DFT results

[hybrid DFT (HSE06)] RbK2BiCl6 (R3): calculated minimum vertical gap between the valence and conduction bands = 5.22 eV, calculated electronic band gap Eg with SOC included = 4.01 eV, calculated smallest same-k valence-to-conduction gap with SOC = 4.03 eV